Computed values

Task: estimate the HSE06 result for CsMo₃I₃Cl₄ in P3̄1c, #163.
Answer: theoretical minimum direct energy gap 3.51 eV, theoretical E_gap with SO coupling 3.30 eV and theoretical E_g^dir (with SOC) 3.30 eV

Task: estimate the r2SCAN result for LaY₃Ni₈ in R3m, #160.
Answer: theoretical VBM–CBM gap 0.00 eV

Task: estimate the r2SCAN result for CoRh3Pt2 in C2/m.
Answer: plasma energy 4.89 eV, r.m.s. Fermi speed 3.32 ×10⁵ m/s, λ × ρ_0 7.69 ×10⁻¹⁶ Ω m², plasma frequency along the direction where it is lowest 2.32 eV, ħω_p (max) 6.47 eV and ρλ along the most favorable axis 4.62 ×10⁻¹⁶ Ω m²

Q: What does r2SCAN give for CaPdAl in Pnma, #62?
A: The reflectance dip wavelength is 520 nm and the R at the reflectance dip is 55 %.

Task: estimate the r2SCAN+U result for CsNp2O7 in Pm.
Answer: energy above hull (E_hull) 55 meV per atom and theoretical density 6.84 g/cm3

Q: What does GW (G₀W₀@r2SCAN) give for Ca₂Bi₂O₇ in Imma, #74?
A: The theoretical VBM–CBM gap is 2.16 eV.

Q: What does r2SCAN give for CsNa4Hg3F12 in Im-3?
A: The heat of formation is -2.23 eV atom⁻¹.

Q: What does r2SCAN give for CaPdGa₅ in P4/mmm, #123?
A: The reflectance dip wavelength is 410 nm and the R at the reflectance dip is 59 %.

Q: What does r2SCAN give for NbCr₂Ni₉ in P4/mmm, #123?
A: The CIELAB lightness L* is 84, the redness (a*) is 0.00, the b* value is 0.00 and the chroma (C*_ab) is 0.00.

Task: estimate the r2SCAN result for Ta4Cr2Ge3C3 in C2/c.
Answer: theoretical E_gap with SO coupling 0.00 eV

Task: estimate the HSE06 result for Rb₂NaTiBr₆ in C2/m, #12.
Answer: theoretical VBM–CBM gap 2.53 eV

Q: What does r2SCAN give for La₂RhIr₄Ge₃ in P4̄m2, #115?
A: The mean interband ε″ (800–2500 nm) is 36.

Q: What does r2SCAN+U shifted to the HSE06 gap give for KFePdF6 in P312?
A: The ordinary refractive index at 589 nm is 1.56 and the index of refraction for c-polarized light (589 nm) is 1.48.

Task: estimate the r2SCAN result for Zr₂TaRu₅Si₂ in P4/mbm, #127.
Answer: real part of the relative permittivity at 633 nm 20 and dielectric loss factor ε″ at 633 nm wavelength 23

Task: estimate the r2SCAN result for LaCoS₃ in Pnma, #62.
Answer: electric field gradient V_zz at La -5.00 ×10²¹ V/m², La quadrupolar asymmetry parameter η_Q 0.55, magnitude of the La quadrupole coupling constant 24.9 MHz, highest La NQR frequency 5.16 MHz, electric field gradient V_zz at Co -2.73 ×10²¹ V/m² and Co quadrupolar asymmetry parameter η_Q 0.73

Q: What does r2SCAN+rVV10 give for Ta₃Se₂ in Aem2, #39?
A: The average net Bader charge per Ta atom is 0.63 e and the average net Bader charge per Se atom is -0.94 e.

Task: estimate the r2SCAN result for Sr₂Pt₆SbAs in Pmmn, #59.
Answer: plasma energy 3.94 eV, r.m.s. Fermi speed 5.91 ×10⁵ m/s, λ × ρ_0 21.0 ×10⁻¹⁶ Ω m², plasma frequency along the direction where it is lowest 3.21 eV, ħω_p (max) 4.36 eV and ρλ along the most favorable axis 18.1 ×10⁻¹⁶ Ω m²

Q: What does r2SCAN give for mullite-type Al₅O₆(BO₃)?
A: The elastic constant C44 is 84.3 GPa, the elastic constant C55 is 102 GPa and the elastic constant C66 is 81.6 GPa.

Q: What does r2SCAN give for PdAs in Pnma, #62?
A: The average volume of palladium atoms by Bader partitioning is 16.5 Å3 and the average volume of arsenic atoms by Bader partitioning is 18.1 Å3.

Task: estimate the r2SCAN result for VPt₅Ge in P4/mmm, #123.
Answer: per-atom electron population of the occupied Ge(4p) states 2.9 and occupied Ge 4p band centre relative to E_F -5.00 eV

Task: estimate the r2SCAN result for Ba₃Sc₂Ge₄O₁₄ in C2, #5.
Answer: compression modulus 95 GPa

Task: estimate the r2SCAN result for La₆Pt₂In in C2/m, #12.
Answer: per-atom electron population of the occupied In(5s) states 1.2, occupied In 5s band centre relative to E_F -5.25 eV, per-atom electron population of the occupied In(5p) states 2.2 and occupied In 5p band centre relative to E_F -1.22 eV

Task: estimate the r2SCAN result for TiVGaN in P3̄m1, #164.
Answer: heat of formation -1.09 eV atom⁻¹

Q: What does r2SCAN give for TiFeZn4 in F-43m?
A: The magnetic moment is 0.08 μ_B/atom.